{"formula": "ordered La3IrSe0.5S1.5", "sg": "C2/m", "xc": "r²SCAN+rVV10", "lanthanum 5d occupation number per atom": 2.0, "occupied La 5d band centre relative to EF [eV]": -3.11, "lanthanum 4f occupation number per atom": 0.2, "occupied La 4f band centre relative to EF [eV]": -2.59, "iridium 5d occupation number per atom": 8.0, "occupied Ir 5d band centre relative to EF [eV]": -2.67}
{"formula": "V17Mn3Si12", "sg": "Amm2", "xc": "r²SCAN", "vanadium 3d occupation number per atom": 4.1, "occupied V 3d band centre relative to EF [eV]": -1.93, "manganese 3d occupation number per atom": 5.9, "occupied Mn 3d band centre relative to EF [eV]": -2.34, "silicon 3p occupation number per atom": 3.1, "occupied Si 3p band centre relative to EF [eV]": -3.89}
{"formula": "K3NdV2O8", "sg": "P21/m", "xc": "r²SCAN", "potassium 3p occupation number per atom": 6.0, "band center ε_3p − E_VBM of occupied K states [eV]": -11.40, "neodymium 5d occupation number per atom": 1.2, "band center ε_5d − E_VBM of occupied Nd states [eV]": -2.47, "vanadium 3d occupation number per atom": 3.0, "band center ε_3d − E_VBM of occupied V states [eV]": -2.80}
{"formula": "MgSeO4", "sg": "Cmce", "xc": "r²SCAN", "selenium 4p occupation number per atom": 1.4, "band center ε_4p − E_VBM of occupied Se states [eV]": -5.51, "oxygen 2p occupation number per atom": 5.0, "band center ε_2p − E_VBM of occupied O states [eV]": -2.33}
{"formula": "PdAu14Sb", "sg": "Amm2", "xc": "r²SCAN", "palladium 4d occupation number per atom": 9.5, "occupied Pd 4d band centre relative to EF [eV]": -2.48, "gold 5d occupation number per atom": 9.8, "occupied Au 5d band centre relative to EF [eV]": -4.33, "antimony 5s occupation number per atom": 1.8, "occupied Sb 5s band centre relative to EF [eV]": -9.63}
{"formula": "CoPt9Zn2", "sg": "P4/mmm", "xc": "r²SCAN", "cobalt 3d occupation number per atom": 7.6, "occupied Co 3d band centre relative to EF [eV]": -2.93, "platinum 5d occupation number per atom": 9.0, "occupied Pt 5d band centre relative to EF [eV]": -3.47, "zinc 3d occupation number per atom": 10, "occupied Zn 3d band centre relative to EF [eV]": -7.16}
{"formula": "CdPdTeO6", "sg": "P-31c", "xc": "r²SCAN", "cadmium 4d occupation number per atom": 9.9, "band center ε_4d − E_VBM of occupied Cd states [eV]": -6.25, "palladium 4d occupation number per atom": 7.8, "band center ε_4d − E_VBM of occupied Pd states [eV]": -3.59, "tellurium 5s occupation number per atom": 0.7, "band center ε_5s − E_VBM of occupied Te states [eV]": -9.59}
{"formula": "HgSn3SbAs", "sg": "P21/m", "xc": "r²SCAN+rVV10", "mercury 5d occupation number per atom": 9.9, "occupied Hg 5d band centre relative to EF [eV]": -7.57, "tin 5s occupation number per atom": 1.7, "occupied Sn 5s band centre relative to EF [eV]": -6.85, "tin 5p occupation number per atom": 2.4, "occupied Sn 5p band centre relative to EF [eV]": -3.43}
{"formula": "Pd9BiSb2", "sg": "P4/mmm", "xc": "r²SCAN", "antimony 5s occupation number per atom": 1.6, "occupied Sb 5s band centre relative to EF [eV]": -10.16, "antimony 5p occupation number per atom": 3.1, "occupied Sb 5p band centre relative to EF [eV]": -5.01}
{"formula": "CaCo9Si4", "sg": "I4/mcm", "xc": "r²SCAN", "cobalt 3d occupation number per atom": 7.9, "occupied Co 3d band centre relative to EF [eV]": -2.36, "silicon 3p occupation number per atom": 3.1, "occupied Si 3p band centre relative to EF [eV]": -4.37}
{"formula": "Y2Ti3Si4", "sg": "P21/c", "xc": "r²SCAN", "yttrium 4d occupation number per atom": 2.3, "occupied Y 4d band centre relative to EF [eV]": -2.39, "titanium 3d occupation number per atom": 2.9, "occupied Ti 3d band centre relative to EF [eV]": -1.49, "silicon 3p occupation number per atom": 3.1, "occupied Si 3p band centre relative to EF [eV]": -2.75}
{"formula": "Tl3La2PuTe6", "sg": "C2/m", "xc": "r²SCAN+rVV10", "plutonium 6d occupation number per atom": 2.1, "plutonium 5f occupation number per atom": 5.3, "band center ε_5f − E_VBM of occupied Pu states [eV]": -0.86, "tellurium 5s occupation number per atom": 1.7, "band center ε_5s − E_VBM of occupied Te states [eV]": -10.49, "tellurium 5p occupation number per atom": 4.4}
{"formula": "Ni8ZnGe2", "sg": "Immm", "xc": "r²SCAN", "nickel 3d occupation number per atom": 8.9, "occupied Ni 3d band centre relative to EF [eV]": -1.79, "zinc 3d occupation number per atom": 10, "occupied Zn 3d band centre relative to EF [eV]": -7.22, "germanium 4s occupation number per atom": 1.5, "occupied Ge 4s band centre relative to EF [eV]": -9.98}
{"formula": "ZnHPO4·H2O", "sg": "P-1", "xc": "r²SCAN+rVV10", "oxygen 2p occupation number per atom": 5.1, "band center ε_2p − E_VBM of occupied O states [eV]": -3.39}
{"formula": "AgCO2N6", "sg": "P2/c", "xc": "r²SCAN", "nitrogen 2p occupation number per atom": 2.7, "band center ε_2p − E_VBM of occupied N states [eV]": -5.54}
{"formula": "TaVGeC", "sg": "P63mc", "xc": "r²SCAN", "germanium 4p occupation number per atom": 2.8, "occupied Ge 4p band centre relative to EF [eV]": -3.68, "carbon 2p occupation number per atom": 3.3, "occupied C 2p band centre relative to EF [eV]": -4.92}